Relaxed structures from a DFT study of these cases:
- the sublimation In2(C8H15N2)2(Et)4(s) → In2(C8H15N2)2(Et)4(g) (C8H15N2 has SMILES CCC(C)N=C1CCC[N-]1); molecular crystal, hypothetical packing copied from the Al analogue
- the sublimation 1/2 In2(C8H15N2)2(Et)4(s) → InC12H25N2(g) (C8H15N2 has SMILES CCC(C)N=C1CCC[N-]1); molecular crystal, hypothetical packing copied from the Al analogue
- solid In2(C8H15N2)2(Et)4 (C8H15N2 has SMILES CCC(C)N=C1CCC[N-]1); molecular crystal, hypothetical packing copied from the Al analogue
- gaseous In2(C8H15N2)2(Et)4 (C8H15N2 has SMILES CCC(C)N=C1CCC[N-]1); hypothetical packing copied from the Al analogue
- gaseous InC12H25N2, the monomer of In2(C8H15N2)2(Et)4 (C8H15N2 has SMILES CCC(C)N=C1CCC[N-]1); hypothetical packing copied from the Al analogue

They can include metastable forms, forms that only their symmetry keeps from distorting, and reference structures, such as a clean host or a free molecule. Many lattices were held, and may come from another functional.

The crystal (InC12H25N2), relaxed in rev-vdW-DF2 with the lattice free:
{"group": "P2_1/c", "cell": {"a": 8.123, "b": 19.605, "c": 10.931, "beta": 127.5}, "sites": [["C", "4e", 0.0127, 0.1003, 0.8558], ["C", "4e", 0.0152, 0.7292, 0.3867], ["C", "4e", 0.0929, 0.0403, 0.8162], ["C", "4e", 0.1654, 0.6696, 0.4391], ["C", "4e", 0.173, 0.1107, 0.5069], ["C", "4e", 0.304, 0.6751, 0.3882], ["C", "4e", 0.354, 0.1334, 0.67], ["C", "4e", 0.4165, 0.0258, 0.276], ["C", "4e", 0.4507, 0.6365, 0.2092], ["C", "4e", 0.4513, 0.59, 0.3216], ["C", "4e", 0.4565, 0.7349, 0.4658], ["C", "4e", 0.4719, 0.5861, 0.1125], ["H", "4e", 0.0236, 0.5239, 0.8045], ["H", "4e", 0.0244, 0.6452, 0.7181], ["H", "4e", 0.0245, 0.1106, 0.4903], ["H", "4e", 0.0768, 0.6214, 0.3923], ["H", "4e", 0.0787, 0.223, 0.0722], ["H", "4e", 0.092, 0.233, 0.2403], ["H", "4e", 0.096, 0.7215, 0.9309], ["H", "4e", 0.1269, 0.5041, 0.3897], ["H", "4e", 0.1289, 0.1171, 0.9762], ["H", "4e", 0.1292, 0.5874, 0.6565], ["H", "4e", 0.1513, 0.144, 0.4162], ["H", "4e", 0.1945, 0.0584, 0.4816], ["H", "4e", 0.1996, 0.6844, 0.2623], ["H", "4e", 0.2457, 0.033, 0.2013], ["H", "4e", 0.2646, 0.665, 0.566], ["H", "4e", 0.3121, 0.6691, 0.1419], ["H", "4e", 0.3168, 0.57, 0.0106], ["H", "4e", 0.3305, 0.1863, 0.6905], ["H", "4e", 0.3739, 0.7159, 0.9321], ["H", "4e", 0.4141, 0.1711, 0.2242], ["H", "4e", 0.4394, 0.2366, 0.0667], ["H", "4e", 0.4429, 0.107, 0.4276], ["H", "4e", 0.4476, 0.2304, 0.9077], ["H", "4e", 0.4499, 0.5234, 0.835], ["H", "4e", 0.4987, 0.633, 0.8148], ["In", "4e", 0.3754, 0.0668, 0.842], ["N", "4e", 0.4107, 0.6093, 0.4173], ["N", "4e", 0.4899, 0.0267, 0.1816]]}

A free molecule (24 C, 50 H, 2 In and 4 N atoms), relaxed in rev-vdW-DF2:
80
pbc="F F F"
H 4.644 -1.499 3.603
H 4.436 -3.09 2.849
H 3.388 -2.603 4.203
H -4.644 1.499 -3.603
H -4.436 3.09 -2.849
H -3.388 2.603 -4.203
H 2.833 -4.444 1.919
H 1.342 -4.461 0.951
H 2.783 -3.607 0.347
H -2.833 4.444 -1.919
H -2.783 3.607 -0.347
H -1.342 4.461 -0.951
H 4.85 -1.242 -3.13
H 3.667 0.071 -2.991
H 3.152 -1.521 -3.564
H -1.28 -3.411 -2.906
H -0.759 -3.436 -1.211
H 0.428 -3.675 -2.504
H -4.85 1.242 3.13
H -3.667 -0.071 2.991
H -3.152 1.521 3.564
H 1.28 3.411 2.906
H 0.759 3.436 1.211
H -0.428 3.675 2.504
H 0.929 4.161 -1.28
H 0.72 3.481 -2.901
H -0.929 -4.161 1.28
H -0.72 -3.481 2.901
H 2.935 2.456 0.19
H 3.593 1.222 -0.909
H -2.935 -2.456 -0.19
H -3.593 -1.222 0.909
H 2.9 2.448 -2.879
H 3.286 3.821 -1.81
H -2.9 -2.448 2.879
H -3.286 -3.821 1.81
H 2.462 -0.708 2.751
H 3.417 -1.314 1.391
H -2.462 0.708 -2.751
H -3.417 1.314 -1.391
H 1.235 -2.831 2.888
H -1.235 2.831 -2.888
H 4.184 -0.955 -0.687
H 3.649 -2.524 -1.289
H -1.126 -1.03 -1.989
H 0.071 -1.269 -3.276
H -4.184 0.955 0.687
H -3.649 2.524 1.289
H 1.126 1.03 1.989
H -0.071 1.269 3.276
C 0.525 2.042 -1.248
C -0.525 -2.042 1.248
N 1.471 1.241 -0.742
N -1.471 -1.241 0.742
N 0.773 -1.801 1.11
N -0.773 1.801 -1.11
C 3.894 -2.241 3.292
C -3.894 2.241 -3.292
C 2.199 -3.841 1.251
C -2.199 3.841 -1.251
C 3.809 -1.012 -2.84
C -0.47 -3.1 -2.221
C -3.809 1.012 2.84
C 0.47 3.1 2.221
C 1.143 3.277 -1.907
C -1.143 -3.277 1.907
C 2.766 1.934 -0.774
C -2.766 -1.934 0.774
C 2.638 2.941 -1.928
C -2.638 -2.941 1.928
C 2.895 -1.624 2.314
C -2.895 1.624 -2.314
C 1.732 -2.553 1.939
C -1.732 2.553 -1.939
C 3.496 -1.438 -1.4
C -0.221 -1.589 -2.261
C -3.496 1.438 1.4
C 0.221 1.589 2.261
In 1.39 -0.983 -0.899
In -1.39 0.983 0.899

A free molecule (24 C, 50 H, 2 In and 4 N atoms), relaxed in rev-vdW-DF2:
80
pbc="F F F"
H 3.347 4.208 -2.833
H 3.131 3.151 -4.24
H 4.332 2.738 -2.992
H -3.07 -4.422 2.512
H -2.927 -3.474 4.003
H -4.162 -3.049 2.794
H 2.57 1.037 -4.846
H 1.879 -0.518 -4.332
H 0.861 0.942 -4.352
H -2.638 -1.335 4.767
H -0.913 -1.155 4.36
H -1.979 0.272 4.39
H -3.141 3.308 -3.805
H -3.353 2.674 -2.162
H -3.302 1.561 -3.536
H -3.915 -1.985 -1.132
H -3.926 -0.386 -1.899
H -3.487 -0.545 -0.19
H 3.351 -3.02 3.845
H 3.376 -2.559 2.133
H 3.542 -1.318 3.383
H 3.884 2.174 1.022
H 3.919 0.657 1.94
H 3.499 0.64 0.219
H -2.5 2.171 3.06
H -3.801 1.265 2.27
H 2.207 -2.338 -2.957
H 3.631 -1.506 -2.309
H -0.992 3.691 1.004
H -1.755 3.514 -0.593
H 0.731 -3.632 -0.741
H 1.605 -3.435 0.796
H -3.855 2.773 0.376
H -3.352 3.952 1.616
H 3.691 -2.917 -0.338
H 3.019 -4.109 -1.482
H 2.445 2.49 -1.295
H 1.268 2.788 -2.581
H -2.3 -2.524 1.126
H -1.103 -2.828 2.392
H 3.3 0.515 -2.527
H -3.297 -0.711 2.469
H -0.893 3.299 -2.623
H -0.876 2.15 -3.96
H -1.821 -1.63 -2.577
H -1.386 -1.862 -0.874
H 0.974 -3.016 2.98
H 1.176 -1.717 4.156
H 1.779 1.906 2.475
H 1.365 1.98 0.754
C -1.798 1.01 1.388
C 1.72 -1.039 -1.311
N -1.248 1.684 0.372
N 1.18 -1.624 -0.237
N 1.385 0.181 -1.719
N -1.381 -0.193 1.766
C 3.325 3.157 -3.156
C -3.125 -3.403 2.923
C 1.872 0.565 -4.137
C -1.926 -0.794 4.125
C -2.855 2.483 -3.128
C -3.38 -1.019 -1.181
C 3.013 -2.25 3.128
C 3.369 1.205 1.158
C -2.883 1.838 2.078
C 2.685 -1.989 -2.024
C -1.708 3.08 0.415
C 1.527 -3.051 -0.231
C -3.073 3.014 1.115
C 2.846 -3.129 -1.014
C 2.269 2.373 -2.377
C -2.136 -2.479 2.215
C 2.262 0.868 -2.686
C -2.244 -1.007 2.641
C -1.334 2.353 -2.979
C -1.908 -1.189 -1.569
C 1.491 -2.058 3.156
C 1.888 1.38 1.511
In -0.801 0.709 -1.597
In 0.835 -0.54 1.684

A free molecule (12 C, 25 H, 1 In and 2 N atoms), relaxed in rev-vdW-DF2:
40
pbc="F F F"
H 4.53 3.064 1.996
H 4.015 1.645 1.066
H 3.706 1.722 2.809
H -1.774 0.777 4.471
H -1.111 2.332 3.94
H -0.024 1.054 4.506
H -2.972 -4.549 0.149
H -3.833 -3.467 -0.961
H -2.344 -4.28 -1.492
H -3.598 -1.572 -2.197
H -3.425 -0.347 -0.904
H -2.623 -0.107 -2.477
H 0.086 0.091 -3.377
H 0.667 -1.508 -2.874
H 1.739 2.208 -2.175
H 3.036 1.507 -1.178
H 2.414 3.622 0.713
H 2.088 3.653 2.455
H -1.748 0.878 1.909
H -0.67 -0.385 2.469
H 2.854 -0.644 -2.272
H 2.505 0.43 -3.652
H -1.044 -2.996 0.297
H -2.513 -2.108 0.713
H -1.163 -2.098 -2.03
N -0.77 -0.577 -0.582
C 0.239 -0.112 -1.232
N 1.076 0.838 -0.679
In 0.763 1.533 1.286
C 3.72 2.322 1.884
C -0.938 1.245 3.923
C -2.832 -3.788 -0.634
C -2.901 -0.863 -1.726
C 0.727 -0.435 -2.646
C 2.071 1.283 -1.658
C 2.367 2.995 1.618
C -0.834 0.703 2.498
C 2.157 0.119 -2.656
C -1.995 -2.619 -0.118
C -1.65 -1.565 -1.182

A free molecule (12 C, 25 H, 1 In and 2 N atoms), relaxed in rev-vdW-DF2:
40
pbc="F F F"
H 2.057 1.841 -1.367
H 1.465 1.53 -3.006
H 3.176 1.931 -2.745
H -1.426 -4.229 0.147
H -1.81 -2.588 -0.422
H -0.82 -2.811 1.028
H -1.827 -0.68 1.877
H -1.794 -1.13 3.596
H -1.894 0.583 3.134
H 2.412 1.203 2.941
H 2.646 -0.124 1.772
H 2.531 1.557 1.193
H -0.928 2.852 -0.209
H -1.987 1.96 0.904
H -1.245 1.606 -3.005
H -2.432 0.286 -2.885
H 3.523 -0.264 -1.524
H 2.861 -0.588 -3.13
H 0.058 -3.664 -1.825
H 1.054 -3.795 -0.372
H -3.411 1.18 -0.879
H -2.923 2.719 -1.631
H 0.521 -1.29 2.657
H 0.447 0.021 3.848
H 0.153 1.668 1.962
N 0.319 0.213 0.454
C -0.633 0.726 -0.308
N -0.823 0.162 -1.504
In 0.984 -1.19 -1.219
C 2.32 1.372 -2.329
C -1.017 -3.211 0.022
C -1.442 -0.386 2.866
C 2.143 0.844 1.936
C -1.53 1.931 -0.094
C -1.773 0.939 -2.291
C 2.636 -0.116 -2.161
C 0.247 -3.208 -0.84
C -2.548 1.764 -1.238
C 0.082 -0.294 2.854
C 0.628 0.679 1.793
